r2SCAN+rVV10 run on Ra2MgBr6 (P21/c) finished: nearest-neighbour bond length d(Mg–Br) = 2.64 Å, nearest-neighbour bond length d(Ra–Br) = 3.33 Å